{"compound": "Zn4MgSe5", "space_group": "R3m, No. 160", "method": "PET-MAD-S 1.6 (machine-learned potential)", "formation energy [eV/atom]": -0.98}